Calculated properties

Calculations on the reaction SiH2N(C(CH3)(NCH3))(CH3)* → SiHN(C(CH3)(NCH3))(CH3)* + H* on Ru(0001) with harmonic transition-state theory on r²SCAN+rVV10//rev-vdW-DF2 (remark: the same calculation in rev-vdW-DF2 missed its lab check on barriers) yield a log₁₀(k_−1/s⁻¹), reverse step, per site with θ = 1 for each reacting adsorbate, T = 300 °C of 11.7.
Calculations on AlH3Cl* dissociation to AlH2Cl* + H* at the (110) surface of molybdenum with harmonic transition-state theory on r²SCAN+rVV10//rev-vdW-DF2 (remark: the same calculation in rev-vdW-DF2 missed its lab check on barriers; the program warned about an electronic state; the barrier may be too low, as DFT didn't follow the whole path) yield a log₁₀(k_−1/s⁻¹), reverse step, per site with θ = 1 for each reacting adsorbate, T = 300 °C of 4.0.
Calculations on the reaction Mo(NH3)F4* → MoF4* + NH3* on Mo/N-terminated β-Mo2N(001) with harmonic transition-state theory on RPBE//rev-vdW-DF2 (remark: the program warned about an electronic state; the barrier may be too low, as DFT didn't follow the whole path) yield a log₁₀(k_−1/s⁻¹), reverse step, per site with θ = 1 for each reacting adsorbate, T = 300 °C of 4.3.
Calculations on Al(CH3)2Cl2* → Al(CH3)2Cl* + Cl* on Al/Co-terminated CoAl(110) with harmonic transition-state theory on r²SCAN+rVV10//rev-vdW-DF2 (remark: the same calculation in rev-vdW-DF2 missed its lab check on barriers; the slab's lower magnetic state isn't used) yield a log₁₀(k_−1/s⁻¹), reverse step, per site with θ = 1 for each reacting adsorbate, T = 300 °C of 11.3.
Calculations on the reaction Si3H8* → SiH3SiH2SiH2* + H* on Si-terminated MnP-type RhSi(011) (axes b < a < c) with harmonic transition-state theory on RPBE//rev-vdW-DF2 (remark: it probably has a faster way to split; no saddle, as the path falls straight to the products) yield a log₁₀(k_−1/s⁻¹), reverse step, per site with θ = 1 for each reacting adsorbate, T = 300 °C of 3.5 and a log10 of the reaction probability per gas-surface collision at 300 °C of -8.2.
With harmonic transition-state theory on RPBE//rev-vdW-DF2, we obtain for the reaction cyclo[CH2CH2CH2CHCH]* → cyclo[CH2CH2CHCHCH]* + H* on Mo/Si-terminated tetragonal MoSi2(110) a log₁₀(k_−1/s⁻¹), reverse step, per site with θ = 1 for each reacting adsorbate, T = 300 °C of 8.7 and a log10 of the reaction probability per gas-surface collision at 300 °C of -12.1.
Calculations on the formation of Ti(CH2)(CH3)* and an adsorbed hydrogen atom from Ti(CH3)2* on silicon-terminated C49-type TiSi2(021) (Miller indices for a < c < b) with harmonic transition-state theory on RPBE//rev-vdW-DF2 (remark: the barrier may be far too high, as the path may not begin at the reactant's lowest pose) yield a log₁₀(k_−1/s⁻¹), reverse step, per site with θ = 1 for each reacting adsorbate, T = 300 °C of 4.3.
Calculations on SiH3Cl(a) → SiH3(a) + Cl(a) on the Si-terminated (112) face of the tetragonal polymorph of WSi2 with harmonic transition-state theory on RPBE//rev-vdW-DF2 yield a log₁₀(k_−1/s⁻¹), reverse step, per site with θ = 1 for each reacting adsorbate, T = 300 °C of -3.7 and a log10 of the reaction probability per gas-surface collision at 300 °C of -9.0.
Calculations on the dissociation of adsorbed cyclo[C(CH2CH3)(SiI3)CHCHCHCH] into adsorbed EtCp and SiI3 on the Si-terminated (111) surface of CoSi2 with harmonic transition-state theory on RPBE//rev-vdW-DF2 yield a log₁₀(k_−1/s⁻¹), reverse step, per site with θ = 1 for each reacting adsorbate, T = 300 °C of -4.5 and a log10 of the reaction probability per gas-surface collision at 300 °C of -21.0.
Calculations on MeC(NMe)2* + H2O2* → MeC(NMe)(NHMe)* + OOH* on Rh(111) (HMe-amd: N,N'-dimethylacetamidine, Me-amd: N,N'-dimethylacetamidinate) with harmonic transition-state theory on rev-vdW-DF2 (remark: this method missed its lab check on barriers; a bond is so stretched that an adsorbate may be little more than its pieces; further bonds break past the saddle) yield a log₁₀(k_−1/s⁻¹), reverse step, per site with θ = 1 for each reacting adsorbate, T = 300 °C of 11.8.
Calculations on NH2* ⟶ NH* + H* at the Si-terminated (011) facet of PtSi (lattice constants b < a < c) with harmonic transition-state theory on RPBE//rev-vdW-DF2 (remark: the surface itself rearranges) yield a log₁₀(k_−1/s⁻¹), reverse step, per site with θ = 1 for each reacting adsorbate, T = 300 °C of 4.0.
Calculations on the reaction Ta(CO)* → Ta* + CO* on N-terminated ε-TaN(10-11) with harmonic transition-state theory on r²SCAN+rVV10//rev-vdW-DF2 (remark: the same calculation in rev-vdW-DF2 missed its lab check on barriers; a lower minimum than the products' lies just after the saddle) yield a log₁₀(k_−1/s⁻¹), reverse step, per site with θ = 1 for each reacting adsorbate, T = 300 °C of 12.8.
Calculations on the reaction NH* + O* → OH* + N* on Sc/Si-terminated ScSi(010) (axes c < a < b) with harmonic transition-state theory on RPBE//rev-vdW-DF2 (remark: a lower minimum than the products' lies just after the saddle) yield a log₁₀(k_−1/s⁻¹), reverse step, per site with θ = 1 for each reacting adsorbate, T = 300 °C of 12.7.
Calculations on the reaction SiSiSi* → Si2* + Si* on Ir(211) with harmonic transition-state theory on optB88-vdW//rev-vdW-DF2 (remark: the same calculation in rev-vdW-DF2 missed its lab check on barriers; the barrier may be too low, as DFT didn't follow the whole path) yield a log₁₀(k_−1/s⁻¹), reverse step, per site with θ = 1 for each reacting adsorbate, T = 300 °C of 12.9.
Calculations on SiCl3F* ⟶ SiCl3* + F* at the Si-terminated (011) facet of IrSi (lattice constants b < a < c) with harmonic transition-state theory on RPBE//rev-vdW-DF2 (remark: the path may rise further; only an estimate, as no saddle converged; further bonds break past the saddle) yield a log₁₀(k_−1/s⁻¹), reverse step, per site with θ = 1 for each reacting adsorbate, T = 300 °C of -6.5 and a log10 of the reaction probability per gas-surface collision at 300 °C of -15.7.
Calculations on the reaction Ta(CH3)3Cl* → Ta(CH3)3* + Cl* on Si-terminated TaSi2(10-12) with harmonic transition-state theory on r²SCAN+rVV10//rev-vdW-DF2 (remark: the same calculation in rev-vdW-DF2 missed its lab check on barriers; the surface itself rearranges) yield a log₁₀(k_−1/s⁻¹), reverse step, per site with θ = 1 for each reacting adsorbate, T = 300 °C of 1.6.